{"compound": "Mg₂ZnCd₂S₂Te₃", "space_group": "Cm, monoclinic", "method": "hybrid DFT (HSE06)", "remark": "doubtful: it includes the strain energy of another functional's geometry", "energy relative to the composition-weighted average of Mg₂Cd₃S₂Te₃ and Mg₂Zn₃S₂Te₃ in their Imm2 forms [meV atom⁻¹]": 6.609}